crystal & symmetry & theory & remark & magnetic moment [μ_B/atom] \\
\hline
trigonal Rb4BiBr3 & P3_121 & r2SCAN+rVV10 & - & 0.00 \\
Cs3YF6 & I4/mmm & r²SCAN & - & 0.00 \\
cubic HfIr3 & Pm-3m & r²SCAN & - & 0.00 \\
FeZr2O5 & Cmcm & PBE & - & 0.00 \\
hexagonal Lu2Ni12P7 & P-6 & r²SCAN & - & 0.00 \\
rhombohedral Mg3SbAs & R3m & r2SCAN+rVV10 & - & 0.00 \\
orthorhombic indium monobromide (InBr) & Pnma & PBE & - & 0.00 \\
triclinic NbReO2(PO4)2 & P-1 & r²SCAN & - & 0.00 \\
trirutile-type lithium hexafluorotitanate & - & HSE06 & - & 0.00 \\
Li2Mg8Sn5 & Imm2 & PBE & - & 0.00 \\
CdAl2S4 & P-42c & r²SCAN & - & 0.00 \\
BaRh6P4 & I4/mmm & r²SCAN & - & 0.00 \\
tetragonal MnInBi2 & I-42d & r²SCAN & - & 1.00 \\
CrV2O6 & P42/mnm & PBE & - & 0.44 \\
tetragonal CdVF4 & I4_1md & r²SCAN & the magnetic order is undecided & 0.50 \\
orthorhombic TaRuIrSi & Cmc2_1 & r²SCAN & - & 0.00 \\